Computed values

rhombohedral Na2NbSbO6 (#146)
functional: r2SCAN
ρ: 4.57 g/cm3
signed distance to the hull of all other phases (positive above): 44 meV per atom
cohesion energy: 5.04 eV per atom

hexagonal CsZrTe2 (#194)
functional: r2SCAN
heat of formation: -1.15 eV per atom

monoclinic La2IrO6 (#14)
functional: a learned potential, on a structure that the potential relaxed and DFT didn't
MLIP-relaxed volume (no DFT relaxation): 14.31 Å³/atom
formation energy from a machine-learning potential on its own relaxed structure without DFT relaxation: -2.446 eV per atom
MLIP energy above competing phases (MLIP-relaxed structure, no DFT relaxation): 19 meV per atom

orthorhombic La5Mg3 (#65)
functional: PBE
net spin moment: 0.00 μB/atom

hexagonal Gd6CoTe2 (#189)
functional: r2SCAN
net spin moment: 5.18 μB/atom

orthorhombic Rb3Cu2Cl7 (#68)
functional: HSE06
net spin moment: 0.00 μB/atom

monoclinic Cr2TiO5 (#9)
functional: r²SCAN+U
current spin polarization along the optimal direction: 0.0 %
maximal altermagnetic spin-splitting energy: 0.00 eV
average altermagnetic (AM) splitting of opposite-spin bands: 0.000 eV
E(lowest non-altermagnetic order) − E(lowest altermagnetic order): -5.4 meV per magnetic atom

monoclinic EuBe3Al2O7 (#8)
functional: r2SCAN
remark: the magnetic order is undecided
net spin moment: 0.54 μB/atom

rhombohedral Sm2Co15Ga2 (#166)
functional: r2SCAN
remark: 4f moments left out
net spin moment: 1.25 μB/atom

Li2ZrF6 (P-31m)
functional: r²SCAN+rVV10
remark: the crystal is unstable
hydrolysis energy (forming HF): 0.77 eV per H₂O

Zr5CuSn3 (P63/mcm)
functional: r2SCAN
ρ: 7.65 g/cm3
signed distance to the hull of all other phases (positive above): -16 meV per atom
cohesion energy: 5.28 eV per atom
density of states at the Fermi level: 0.75 per eV per atom

monoclinic Mg2ZrBr6 (#11)
functional: HSE06
calculated band gap: 0.85 eV